Crystal	Space group	System	experiment	Theory	Remark	Result
Mo3VS7Se	P3m1	keeping the TaMo3S7Se lattice	-	HSE06+D3(BJ)	-	net magnetic moment μ 0.1 μB/atom
Cd4PbTe5 (cadmium lead telluride)	R-3m	under 1.5 GPa	-	MACE-MPA-0 (machine-learned potential)	-	volume per atom 29 Å³ per atom
ScRhCoSi2	C2	-	-	r2SCAN meta-GGA	-	volume per atom 14 Å³ per atom
CrAs	I41md	-	CrAs (zincblende, F-43m): saturation moment per atom = 1.5 μB (film, 300 K, epitaxial on GaAs(001), field in plane, SQUID magnetometry)	HSE06 hybrid DFT	-	net magnetic moment μ 1.5 μB/atom
Hf2InC MAX phase	P63/mmc	-3% uniaxial strain along [1-100], other dimensions held	-	MACE-MPA-0 (machine-learned potential)	-	E(ε) − E(0) 13.85 meV atom⁻¹; stress along the uniaxial loading direction (positive for tension) -8.630 GPa
V3MnIr4	Cmmm	-	-	DFT (PBEsol)	-	D(E) averaged from about 0.2 eV below to about 0.2 eV above E_F 0.872 states/eV per atom; spin polarization near E_F -4.54 %; largest local spin magnetic moment μ_spin 1.759 μ_B
MgY2S3	P-3m1	-	-	DFT (PBEsol)	without LO-TO splitting	top zone-centre optical mode 349 1/cm
Y3Pd2Mg	P4/mmm	-	-	SevenNet-0 (machine-learned potential)	-	formation energy from the elements -0.6 eV per atom